When the Fm3̄m TaC(100)/I4/mcm Zr₂Si(001) interface is calculated with r²SCAN+rVV10, the ideal work of separation (W_sep) is 3.10 J/m2, the shortest distance across the interface is 2.37 angstrom and the CPD is -0.419 eV. When the R3̄m As(0001)/F4̄3m InP(110) interface is calculated with r²SCAN+rVV10 with HSE06 band edges (remark: this method failed a lab check: a barrier's change between two metals on one substrate), the E_c − E_F at the interface is 0.281 eV and the E_F − E_v at the interface is 1.10 eV. When Fm-3m Ag(111) on P41212 TeO2(101) is calculated with r²SCAN+rVV10, the shortest distance across the interface is 2.45 angstrom and the interfacial dipole energy is 0.290 eV. When the I4/mmm WSi₂(001)/P4/nmm AgLaOS(001) interface is calculated with r²SCAN+rVV10, the shortest distance across the interface is 2.18 angstrom. When Sr3MgO (Pm-3m) is calculated with r2SCAN, the mass of Mg taken up in step 1 relative to initial sample mass is 24.1 %. When Fm-3m Au(100) on Amm2 KNbO3(010), fit 3 is calculated with r²SCAN+rVV10, the shortest distance across the interface is 2.25 angstrom and the interfacial dipole energy is 0.835 eV. We ran r²SCAN+rVV10 on the P6̄m2 TaN(112̄0)/Pm3̄m TbZn(111) interface and found that its ideal work of separation (W_sep) is 3.63 J/m2, its shortest distance across the interface is 2.30 angstrom and its CPD is 2.03 eV. We ran r²SCAN+rVV10 with HSE06 band edges on P63/mmc Ti2AlN(0001) on C2/m In2Si2O7(010) (remark: this method failed a lab check: a barrier's change between two metals on one substrate) and found that its E_c − E_F at the interface is 0.207 eV and its E_F − E_v at the interface is 4.57 eV.